First-principles data

Sb2TeSe2 (P-3m1); r²SCAN; high-frequency dielectric constant 22.49
Li2HfSe3 (C2/m); r²SCAN; high-frequency dielectric constant 7.08; lowest optical phonon frequency 53 cm⁻¹; highest phonon frequency at Γ with the non-analytical term correction 341 cm⁻¹; highest principal index of refraction 2.77; maximum principal value of the hafnium Born effective charge tensor 6.02 e
Mg2ZnAsP (P2/m); r²SCAN; high-frequency dielectric constant 10.08; frequency of the softest optical mode at the Brillouin-zone center 60 cm⁻¹; highest phonon frequency at Γ with the non-analytical term correction 388 cm⁻¹; average frequency ω_avg of the polar lattice vibrations 128 cm⁻¹
SeO2 (Ama2); r²SCAN; high-frequency dielectric constant 3.78; frequency of the softest optical mode at the Brillouin-zone center 118 cm⁻¹; highest phonon frequency at Γ with the non-analytical term correction 967 cm⁻¹; average frequency ω_avg of the polar lattice vibrations 236 cm⁻¹